First-principles data

Calculations on the (10-1) surface of C15H8O2NF3 in Cc with r²SCAN+rVV10 yield a surface energy of 0.1 J/m2.
Calculations on B2 FeCo with r²SCAN yield a magnetic moment of 2.4 μB/atom. In the lab, it shows a saturation moment per atom of 2.35 μB (CuZn type, 0 K, ordered state).
With r²SCAN, we obtain for CaY$_{2}$BeO$_{5}$ in Pna2$_{1}$ a shear modulus of 88 GPa and a Young's modulus of 223 GPa.
Calculations on the (001) surface of CaZrSi2O7 in C2 with r²SCAN yield a surface energy of 1.9 J/m2.